Calculated properties

## beta-Si$_3$N$_4$, substitutional oxygen impurity at the nitrogen site, charge q = +1, host site N (CN 3, d(N–Si) = 1.73 Å)
DFT (r2SCAN) results
remark: such values missed their lab check
initial-state N 1s core-level binding-energy shift relative to the perfect crystal, averaged over 9 atoms 2.8 Å from the defect center: 0.73 eV
initial-state N 1s core-level binding-energy shift relative to the perfect crystal, averaged over 2 atoms 2.9 Å from the defect center: 0.55 eV

## wurtzite GaN (space group P6$_3$mc), defect pair of a substitutional oxygen impurity at the nitrogen site and a nitrogen monovacancy, net charge 0 e
DFT (r2SCAN) results
remark: such values missed their lab check
initial-state N 1s BE shift vs. pristine bulk (one atom, 2.7 Å from defect center): 0.10 eV
initial-state N 1s core-level binding-energy shift relative to the perfect crystal, averaged over 2 atoms 3.5 Å from the defect center: 0.10 eV
initial-state N 1s BE shift vs. pristine bulk (one atom, 3.9 Å from defect center): 0.15 eV
initial-state N 1s core-level binding-energy shift relative to the perfect crystal, averaged over 2 atoms 4.1 Å from the defect center: 0.06 eV
initial-state N 1s BE shift vs. pristine bulk (one atom, 4.4 Å from defect center): -0.18 eV
initial-state N 1s core-level binding-energy shift relative to the perfect crystal, averaged over 2 atoms 4.5 Å from the defect center: 0.09 eV